Within RPBE on rescaled r2SCAN geometries, an isolated [010] nanowire with a diameter of 0.77 nm, made of orthorhombic Cu3Al (Pmmn, no. 59) (20 atoms per axial period (Al5Cu15), setting with b longer than a) (remark: this method missed its lab check on elements' work functions) is found to have a Φ of 4.24 eV. Within r2SCAN+rVV10, Au(100) slab, initially bare, with S surface coverage of 5.9 atoms per square nanometre (1.34 nm² supercell) (remark: a rebuilt layer, which a real surface needn't reach; this method missed its lab check on level shifts) is found to have an electron work function of 5.62 eV and a work-function difference, modified minus unmodified surface of 0.50 eV. Within rev-vdW-DF2, an adlayer of atomic O on Al/Cu-terminated θ-CuAl2(101) (1.41 nm² cell) (remark: the surface itself rearranges; lies above a mixture of thinner and denser layers in rev-vdW-DF2) is found to have a work function for an areal density of 6.4 adsorbates per nm² of 4.66 eV, an adsorbate Bader charge, averaged over the adlayer, at 6.4 adsorbates/nm² of -1.68 e, a work function for an areal density of 8.5 adsorbates per nm² of 4.57 eV, an adsorbate Bader charge, averaged over the adlayer, at 8.5 adsorbates/nm² of -1.68 e, a work function for an areal density of 10.7 adsorbates per nm² of 4.71 eV and an adsorbate Bader charge, averaged over the adlayer, at 10.7 adsorbates/nm² of -1.65 e. Within PBEsol on rescaled r2SCAN geometries, a free-standing (111) slab, 1.04 nm thick, of cubic AuAl2 (Fm-3m, no. 225) (9-atomic-layer slab, Al-terminated on both sides, unrelaxed spacing of 0.87 Å to the subsurface Au layer) (remark: this method missed its lab check on elements' work functions) is found to have a Φ of 4.19 eV.